First-principles data

| Formula | Symmetry | System | Method | Rigid separation energy (at a rigid opening of 1.05 Å) [J/m²] | Rigid separation energy (at a rigid opening of 1.4 Å) [J/m²] | Rigid separation energy (at a rigid opening of 1.9 Å) [J/m²] | Rigid separation energy (at a rigid opening of 2.6 Å) [J/m²] | Rigid separation energy (at a rigid opening of 3.6 Å) [J/m²] | Rigid separation energy (rigidly separated, far apart) [J/m²] |
|---|---|---|---|---|---|---|---|---|---|
| ZrS2 | P-3m1 | cleavage on the (10-10) plane, 1T polytype, cut between atomic planes 1.06 Å apart, with S outermost on both sides | r2SCAN+rVV10 | 1.227 | 1.529 | 1.785 | 1.959 | 2.062 | 2.146 |